Computed values

galena (PbS) [Fm-3m], substitutional Pt on the Pb site (PtPb) by r2SCAN+rVV10 → Bader charge of the Pt atom in charge state +2 0.60 e, Bader charge of the Pt atom in charge state 0 0.31 e, Bader charge of the Pt atom in charge state -2 -0.26 e